Within AMSET without the carriers' screening of phonons (r2SCAN's bands fitted to HSE06's, with spin-orbit coupling), K2PtO2 in Immm, orthorhombic is found to have a ratio of POP to total scattering rate for holes in the pristine crystal at T = 600 K of 97 %, a thermoelectric power factor (PF) anisotropy ratio, best/worst axis, with hole doping optimized for the best axis (AMSET, T = 600 K) of 95.9, a (S²σ)_max for hole doping along the highest-PF axis (AMSET, T = 600 K) of 9.2 μW/(cm K²), an AMSET-predicted p-type electrical conductivity at a carrier density of 10¹⁹ cm⁻³ and T = 600 K of 2 S/cm and a hole mobility at p = 10¹⁹ cm⁻³ and 600 K (AMSET) of 1 cm²/(V s).
Within AMSET without the carriers' screening of phonons (r2SCAN's bands fitted to HSE06's, with spin-orbit coupling), Sr2SeS in R-3m is found to have a ratio of POP to total scattering rate for holes in the pristine crystal at T = 600 K of 98 %, a thermoelectric power factor (PF) anisotropy ratio, best/worst axis, with hole doping optimized for the best axis (AMSET, T = 600 K) of 1.5, a (S²σ)_max for hole doping along the highest-PF axis (AMSET, T = 600 K) of 3.5 μW/(cm K²), an AMSET-predicted p-type electrical conductivity at a carrier density of 10¹⁹ cm⁻³ and T = 600 K of 6 S/cm and a hole mobility at p = 10¹⁹ cm⁻³ and 600 K (AMSET) of 4 cm²/(V s).
Within AMSET without the carriers' screening of phonons (r2SCAN's bands fitted to HSE06's, with spin-orbit coupling), As2Se2S in C2/m, monoclinic is found to have a ratio of POP to total scattering rate for holes in the pristine crystal at T = 600 K of 92 %, a thermoelectric power factor (PF) anisotropy ratio, best/worst axis, with hole doping optimized for the best axis (AMSET, T = 600 K) of 4.1, a (S²σ)_max for hole doping along the highest-PF axis (AMSET, T = 600 K) of 16.3 μW/(cm K²), an AMSET-predicted p-type electrical conductivity at a carrier density of 10¹⁹ cm⁻³ and T = 600 K of 15 S/cm and a hole mobility at p = 10¹⁹ cm⁻³ and 600 K (AMSET) of 9 cm²/(V s).
Within AMSET without the carriers' screening of phonons (r2SCAN's bands fitted to HSE06's, with spin-orbit coupling), beta-lithium gallium oxide is found to have a ratio of POP to total scattering rate for holes in the pristine crystal at T = 600 K of 85 %, a thermoelectric power factor (PF) anisotropy ratio, best/worst axis, with hole doping optimized for the best axis (AMSET, T = 600 K) of 1.3, a (S²σ)_max for hole doping along the highest-PF axis (AMSET, T = 600 K) of 3.9 μW/(cm K²), an AMSET-predicted p-type electrical conductivity at a carrier density of 10¹⁹ cm⁻³ and T = 600 K of 2 S/cm and a hole mobility at p = 10¹⁹ cm⁻³ and 600 K (AMSET) of 1 cm²/(V s).